First-principles data

clean (0001) facet of α-phase Al2O3, ordered monolayer of the phosphonic acid C11H23O3P (R-PO(OH)2 → RPO3H* + H*, R = undec-10-enyl, H* on a surface anion), Γ = 5.11 molecules nm⁻², 1/cell by rev-vdW-DF2 (remark: this kind of calculation missed its lab check; such changes were mostly too negative; protons moved, so the layer isn't quite the equation's product; includes a rearrangement of the surface) => change in work function on coating (the step in the vacuum level, with no band bending) 0.24 eV
unmodified HfO2(-111) in the monoclinic phase, ordered monolayer of the phosphonic acid C12H27O3P (R-PO(OH)2 → RPO3H* + H*, R = dodecyl, H* on a surface anion), Γ = 2.29 molecules nm⁻², 1/cell by BEEF-vdW on rev-vdW-DF2 geometries (remark: this kind of calculation missed its lab check; such changes were mostly too negative; protons moved, so the layer isn't quite the equation's product) => change in work function on coating (the step in the vacuum level, with no band bending) -1.20 eV
bare Ag(111), ordered monolayer of the phosphonic acid C4H11O3P (R-PO(OH)2 → RPO3H* + ½ H2, R = butyl), 3.47 molecules per nm², 1 per cell by r²SCAN+rVV10 on rev-vdW-DF2 geometries (remark: this kind of calculation missed its lab check; such changes were mostly too negative) => change in work function on coating -0.57 eV
bare (110)-oriented molybdenum surface, ordered monolayer of the phosphonic acid C10H6F17O3P (R-PO(OH)2 → RPO3H* + ½ H2, R = 1H,1H,2H,2H-perfluorodecyl), Γ = 2.38 molecules nm⁻², 1/cell by BEEF-vdW on rev-vdW-DF2 geometries (remark: this kind of calculation missed its lab check; such changes were mostly too negative) => change in work function on coating -0.66 eV
bare (100) surface of TiN, ordered monolayer of the carboxylic acid C7H6O2 (R-COOH → RCOO* + ½ H2, R = phenyl), Γ = 3.2 molecules nm⁻², 2/cell by rev-vdW-DF2 (remark: this kind of calculation missed its lab check; such changes were mostly too negative) => change in work function on coating -0.12 eV
bare (110)-oriented tungsten surface, ordered monolayer of the sulfonic acid C10H5F17O3S (R-SO3H → RSO3* + ½ H2, R = 1H,1H,2H,2H-perfluorodecyl), Γ = 3.54 molecules nm⁻², 1/cell by rev-vdW-DF2 (remark: this kind of calculation missed its lab check; such changes were mostly too negative) => change in work function on coating -1.20 eV
bare Co(0001), ordered monolayer of the sulfonic acid C18H38O3S (R-SO3H → RSO3* + ½ H2, R = octadecyl), 3.17 molecules per nm², 1 per cell by rev-vdW-DF2 (remark: this kind of calculation missed its lab check; such changes were mostly too negative) => change in work function on coating -0.14 eV
bare (111)-oriented copper surface, ordered monolayer of the amine C6H7N (R-NH2 → RNH2*, R = phenyl), Γ = 5.21 molecules nm⁻², 2/cell by optB88-vdW on rev-vdW-DF2 geometries (remark: this kind of calculation missed its lab check; such changes were mostly too negative; noisy by about 0.05 eV; not every molecule is bonded to the surface) => change in work function on coating -1.08 eV